First-principles data

| Crystal | Space group | Case | Method | Result |
|---|---|---|---|---|
| Cd2Si3Se4S4 | P-4 | - | r2SCAN meta-GGA | ρ_calc 3.83 g/cm³; energy relative to the most stable decomposition products 45 meV per atom; cohesive energy per atom 3.59 eV per atom |
| HgHfB2O6 | R-3 | temperature: 300 | Boltzmann equation in PET-MAD, on a structure that the potential relaxed and DFT didn't | wave-like tunneling fraction of κ_L at 300 K from the Boltzmann transport equation with a machine learning potential 6.21 %; fractional four-phonon scattering rate Γ_4/Γ_tot of heat-carrying phonons at 300 K from the Boltzmann transport equation (BTE) using an ML interatomic potential 9.1 %; phonon mean free path at 50% cumulative lattice thermal conductivity at 300 K (BTE, machine-learning potential) 13.3 nm; a-axis lattice thermal conductivity at 300 K (BTE, machine-learned potential) 4.24 W m-1 K-1; MLIP-based phonon thermal conductivity in the b direction at 300 K from Boltzmann transport theory 4.24 W m-1 K-1; lattice thermal conductivity along [001] at 300 K obtained by solving the BTE with MLIP force constants 3.12 W m-1 K-1 |